Q: What does DFT-r2SCAN give for LiMgAgZn in F-43m?
A: The calculated band gap Eg is 0.00 eV.

Q: What does DFT-PBEsol give for CaYPtZn in F4̄3m (wavelength: 633, thickness: 10)?
A: The minimum plasma energy over polarizations is 5.56 eV, the reflectivity at 633 nm is 41 %, the localized surface plasmon resonance quality factor −ε1/ε2 at 633 nm is 0.41, the L* is 64, the color coordinate a* is 2 and the b* is 0.00.